Calculated properties

PBEsol run on ScRhAu2 (space group P4/mmm), -1.5% uniaxial strain along [110] finished: electronic density of states near the Fermi level (within about 0.2 eV) = 0.131 states/eV per atom, E_strained − E_unstrained = 1.609 meV per atom, axial stress under uniaxial loading (tensile positive) = -2.674 GPa
TPSS run on ZrIn2Ga (space group I4/mmm), at 1 GPa finished: electronic density of states near the Fermi level (within about 0.2 eV) = 0.300 states/eV per atom, mean Fermi speed = 7.246 10⁵ m/s
r²SCAN+D3(BJ)-ATM run on Si2CGe (space group P-4m2), at 5 GPa finished: electronic density of states near the Fermi level (within about 0.2 eV) = 0.148 states/eV per atom
PBEsol run on CrNiO3 (space group R-3) finished: electronic density of states near the Fermi level (within about 0.2 eV) = 0.557 states/eV per atom, G_Hill = 83.44 GPa, E_VRH = 221.7 GPa, elastic tensor component C11 = 339.2 GPa, elastic tensor component C12 = 156.6 GPa, elastic tensor component C13 = 163.9 GPa
r2SCAN run on Al1 Pt2 Si1 Sr1 (space group No. 119), lattice fixed to that of SrPt2GaAl finished: electronic density of states near the Fermi level (within about 0.2 eV) = 0.453 states/eV per atom, direction-averaged Drude plasma frequency = 5.613 eV, ħω_p,ab = 6.499 eV, c-axis unscreened plasma energy = 3.167 eV, orientation-averaged ρλ product = 11.73 10⁻¹⁶ Ω m², basal-plane ρλ = 8.791 10⁻¹⁶ Ω m²
PBEsol+SOC run on Sc1 Sr1 Zn4 (space group No. 47), lattice fixed to that of CaScZn4 finished: electronic density of states near the Fermi level (within about 0.2 eV) = 0.566 states/eV per atom
LDA run on Hf2 Pd1 W1 (space group No. 123), uniaxial strain ε = +3% along [110] finished: electronic density of states near the Fermi level (within about 0.2 eV) = 0.718 states/eV per atom, mean Fermi speed = 4.065 10⁵ m/s
LDA run on Bi2 Ir1 (space group No. 225) finished: electronic density of states near the Fermi level (within about 0.2 eV) = 0.519 states/eV per atom, mean Fermi speed = 7.634 10⁵ m/s, G_Hill = 37.03 GPa, E_VRH = 100.7 GPa, elastic tensor component C11 = 198.6 GPa, elastic tensor component C12 = 80.53 GPa